Computed values

[r²SCAN] LaSe2O6 in C2/c: average partial charge on lanthanum by Bader partitioning = 2.32 e, average partial charge on selenium by Bader partitioning = 2.20 e, average partial charge on oxygen by Bader partitioning = -1.12 e
[r2SCAN+rVV10] C11H12O4 in P-1: average partial charge on carbon by Bader partitioning = 0.36 e, average partial charge on hydrogen by Bader partitioning = 0.06 e, average partial charge on oxygen by Bader partitioning = -1.16 e
[r²SCAN] Ag4Ni2La3 in C2/m: average partial charge on lanthanum by Bader partitioning = 1.42 e, average partial charge on nickel by Bader partitioning = -0.76 e, average partial charge on silver by Bader partitioning = -0.69 e
[r2SCAN+U] MnLi2Cl4 in Imma: average partial charge on lithium by Bader partitioning = 0.91 e, average partial charge on manganese by Bader partitioning = 1.46 e, average partial charge on chlorine by Bader partitioning = -0.82 e
[r2SCAN+rVV10] CeCsCl5 in C2/c: average partial charge on cesium by Bader partitioning = 0.89 e, average partial charge on cerium by Bader partitioning = 2.19 e, average partial charge on chlorine by Bader partitioning = -0.62 e
[r2SCAN+U] MnBaRbO4 in Pnma: average partial charge on rubidium by Bader partitioning = 0.85 e, average partial charge on barium by Bader partitioning = 1.64 e, average partial charge on manganese by Bader partitioning = 1.93 e, average partial charge on oxygen by Bader partitioning = -1.11 e
[r2SCAN+U] VNb4Li3O12 in P1: average partial charge on lithium by Bader partitioning = 0.91 e, average partial charge on niobium by Bader partitioning = 2.77 e, average partial charge on vanadium by Bader partitioning = 1.62 e, average partial charge on oxygen by Bader partitioning = -1.29 e
[r²SCAN] ScMg4Pt5 in P4/mmm: average partial charge on scandium by Bader partitioning = 1.68 e, average partial charge on magnesium by Bader partitioning = 1.63 e, average partial charge on platinum by Bader partitioning = -1.64 e